Calculated properties

Calculations on a free-standing (100) film of 8 cation layers cut from rock salt (Fm-3m) AlN (2×2 cell, with 2 HF taken up on each face per 32 Å² cell) with PBEsol on r2SCAN+rVV10 geometries (remark: not checked against measurements) yield an energy of the crystal that it was cut from relative to the bulk wurtzite (P63mc) phase of 207.2 meV per cation.

With one-shot HSE06 on r2SCAN+rVV10 orbitals and geometries, we obtain for a freestanding GaN thin film with (100) surfaces and 8 cation layers derived from the Fm-3m rocksalt structure (2×2 in-plane cell, uptake of 2 H2O per face per 36 Å²) (remark: not checked against measurements) an energy of the crystal that it was cut from relative to the bulk wurtzite (P63mc) phase of 971.7 meV per cation.